DFT results

* Al5N6Sc [P31m]: r2SCAN mean electron mass 1.05 m_e
* Se2Te3Zn5 [I-4m2]: PBEsol mean electron mass 0.09 m_e
* BaBiCa2P [P4mm]: vdW-DF3-opt2 mean electron mass 0.20 m_e
* Au3NbSe3Te [R3m]: PBEsol mean electron mass 0.23 m_e
* Mg3STe2 [Imm2]: r2SCAN mean electron mass 0.23 m_e
* Cu2I4Zn [P-42m]: PBEsol (remark: doubtful) mean electron mass 0.22 m_e
* Hf3S4Se2 [Cm]: rVV10 (remark: doubtful) mean electron mass 0.59 m_e
* Sr6ZrO8 [Fm-3m]: LDA mean electron mass 0.47 m_e
* Ba2WO5 [C2/c]: SOGGA mean electron mass 0.76 m_e
* S6Sb3Sc [R-3]: LDA mean electron mass 0.59 m_e
* Be3Zn3Te4Se2 [P1]: HSE06 (remark: doubtful) mean electron mass 0.33 m_e
* HfS6Zr2 [C2/m]: HSE06+D3(BJ) (remark: doubtful) mean electron mass 0.61 m_e